HSE06 hybrid DFT predicts that potassium cuprate(III) (KCuO2) (Cmcm, no. 63) has a calculated bandgap of 3.0 eV.